## the gas-phase reaction Ru(C2H5)Cp(CO)2 + Si(NH2)4 → Ru(NHSi(NH2)3)Cp(CO)2 + C2H6, second reactant: a molecular model of an amino group; surface modeled: silicon nitride
transition-state theory with Eckart tunneling on PBE0-D3(BJ)//ωB97X-D3(BJ) results
remark: not checked against measurements; another of the model's groups binds in the highest saddle, which may lie too low
base-10 logarithm of the limiting high-pressure rate constant k∞ in cm³ molecule⁻¹ s⁻¹ at 100 °C: -36.3
base-10 logarithm of the limiting high-pressure rate constant k∞ in cm³ molecule⁻¹ s⁻¹ at 200 °C: -32.2
base-10 logarithm of the limiting high-pressure rate constant k∞ in cm³ molecule⁻¹ s⁻¹ at 300 °C: -29.4
base-10 logarithm of the limiting high-pressure rate constant k∞ in cm³ molecule⁻¹ s⁻¹ at 400 °C: -27.5

## ligand-exchange pathway from SiHCl3 + TiCl4 to SiCl4 + TiHCl3 in the gas phase
transition-state theory with Eckart tunneling on CCSD(T)//ωB97X-D3(BJ) results
remark: not checked against measurements; its basis overbinds saddles with such heavy atoms, so the barrier is probably too low
base-10 logarithm of the limiting high-pressure rate constant k∞ in cm³ molecule⁻¹ s⁻¹ at 100 °C: -32.8
base-10 logarithm of the limiting high-pressure rate constant k∞ in cm³ molecule⁻¹ s⁻¹ at 200 °C: -29.0
base-10 logarithm of the limiting high-pressure rate constant k∞ in cm³ molecule⁻¹ s⁻¹ at 300 °C: -26.5
base-10 logarithm of the limiting high-pressure rate constant k∞ in cm³ molecule⁻¹ s⁻¹ at 400 °C: -24.8